Q: What does DFT (r2SCAN) give for a Ga atom (bonded to 4 O; to 5 O without the defect; 2.55 Å from the defect) at an O vacancy holding one H (charge -1; as H on metal; the missing O was bonded to 3 Ga; nearest metals Ga at 1.9 Å, Ga at 1.9 Å, Ga at 2.0 Å, Ga at 2.6 Å and Ga at 3.2 Å) in am-Ga2O3 (remark: such values missed their lab check; a learned potential made the glass; metals trap two of the electrons)?
A: The quadrupole interaction constant C_Q of the ⁷¹Ga nucleus is 14.2 MHz and the electric-field-gradient (EFG) asymmetry η is 0.75.

Q: What does r²SCAN molecular dynamics give for one impact of a neutral 50 eV Ar atom on hydroxylated monoclinic HfO2(-111), with 2.3 terminal OH, 2.3 bridging OH and 2.3 H2O per nm² (incident along the normal, aimed at a point 0.1 Å from the highest Hf atom, on a line that passes 1.78 Å from O 1.0 Å below the top and 0.10 Å from Hf 2.1 Å below the top, slab at 0 K, depths below the host's highest atom, negative above it) (remark: the pseudopotentials make the closest collision's repulsion too high; one trajectory, not a mean)?
A: The shortest projectile–atom distance in the 0.8 fs snapshot is 3.51 Å, the shortest projectile–atom distance in the 5 fs snapshot is 3.01 Å, the shortest projectile–atom distance in the 9.2 fs snapshot is 2.58 Å, the shortest projectile–atom distance in the 13.4 fs snapshot is 2.24 Å, the shortest projectile–atom distance in the 17.6 fs snapshot is 1.83 Å and the shortest projectile–atom distance in the 23.1 fs snapshot is 1.38 Å.

Q: What does DFT (r2SCAN) give for an O atom (bonded to 1 In, 1 Ga and 2 Zn; 3.31 Å from the defect) at an O vacancy holding one H (charge +1; as H on metal; the missing O was bonded to 1 In, 2 Ga and 1 Zn; nearest metals Ga at 2.0 Å, Zn at 2.1 Å, In at 2.3 Å, Ga at 2.4 Å and Ga at 3.4 Å) in amorphous In-Ga-Zn oxide (In:Ga:Zn = 2:3:1) (remark: not checked against measurements; a learned potential made the glass; includes a lasting rearrangement of the glass; without the cell's charged background, about 0.2 eV higher per unit of positive charge; with the core hole its sign may differ)?
A: The initial-state O 1s core-level shift (CLS) from the mean O binding energy in the defect-free film is 0.11 eV and the O 1s binding energy shift without final-state effects, relative to the same atom in the absence of the defect is 0.25 eV.

Q: What does r²SCAN+rVV10 give for the reaction O-Sb(NMe2)2* + H2S → O-Sb(NMe2)(SH)* + HNMe2 (co-reactant's ligand exchange; following O-H* + Sb(NMe2)3 → O-Sb(NMe2)2* + HNMe2; the grafted Sb is bonded to one O of the surface) on α-cristobalite SiO2(101) with single silanols (one OH per surface Si) at 4.9 per nm² (1.63 nm² cell)?
A: The QTAIM (Bader) charge of the reacting Sb atom at the transition state is 1.74 e, the QTAIM (Bader) charge of the reacting N atom at the transition state is -1.18 e, the QTAIM (Bader) charge of the reacting S atom at the transition state is -0.32 e and the QTAIM (Bader) charge of the reacting H atom at the transition state is 0.28 e.

Task: estimate the LAK on r²SCAN geometries result for an O atom (bonded to 2 In and 2 Ga; 3.44 Å from the defect) at an O vacancy (charge 0; the missing O was bonded to 2 In and 2 Ga; nearest metals In at 1.7 Å, Ga at 1.7 Å, In at 2.1 Å, Ga at 2.9 Å and Ga at 3.6 Å) in non-crystalline In-Ga oxide of metal composition In:Ga = 2:1 (remark: such values missed their lab check; a learned potential made the glass; includes a lasting rearrangement of the glass).
Answer: electric quadrupole coupling constant C_Q of the O-17 nucleus -3.28 MHz

Task: estimate the HSE06 (partly with r²SCAN force constants) + T-matrix and Boltzmann transport result for a Cu-for-B substitution in c-boron monophosphide (charge -2, no free-carrier scattering, 1e20 defects/cm³) (remark: the same calculation in r2SCAN missed its lab check on dopants that give free carriers; from a small supercell, whose images affect the defect strongly).
Answer: mean phonon-defect scattering rate τ⁻¹ at a frequency of 1.5 THz 0.17 ns⁻¹, mean phonon-defect scattering rate τ⁻¹ at a frequency of 2 THz 0.64 ns⁻¹, mean phonon-defect scattering rate τ⁻¹ at a frequency of 3 THz 6.4 ns⁻¹, mean phonon-defect scattering rate τ⁻¹ at a frequency of 4 THz 140 ns⁻¹, mean phonon-defect scattering rate τ⁻¹ at a frequency of 6 THz 84 ns⁻¹ and mean phonon-defect scattering rate τ⁻¹ at a frequency of 8 THz 110 ns⁻¹

Q: What does RPBE//rev-vdW-DF2 give for the reaction chd* → cyclo[CH2CHCHCHCHCH]* + H* on Ir(111) precovered with 1.9 (EtCp) per nm² (1.61 nm² cell, chd: 1,3-cyclohexadiene) (remark: any barrier to entering the layer is left out)?
A: The transition-state energy relative to the gas-phase reactant is 0.29 eV.

Q: What does HSE06 on r²SCAN geometries give for cubic cuprous iodide in F-43m (in shear on (111) along [-1-12], other stresses relaxed) (remark: on a coarse k-mesh that may miss the band edges)?
A: The bandgap at the r2SCAN peak stress is 2.36 eV.